crystal & system & method & remark & depth of the bulk conduction band minimum below the mean vacuum level of the two faces [eV] \\
\hline
unsupported (010) nanosheet comprising 6 cationic layers of orthorhombic Pca21-Hf$_{0.5}$Zr$_{0.5}$O$_{2}$ & polar axis c, Hf and Zr in alternate planes, at -1.5% biaxial strain, bare & one-shot HSE06 on r2SCAN+rVV10 orbitals and geometries & not checked against measurements; the k-mesh can miss a band edge & 2.52 \\
free-standing ZrO$_{2}$ slab (parent phase: monoclinic P21/c, orientation: (001), cation layers: 6) & with 1 × (O replaced by 2 Cl) on each face per 27 Å² cell & one-shot HSE06 on r2SCAN+rVV10 orbitals and geometries & not checked against measurements; the k-mesh can miss a band edge & 3.82 \\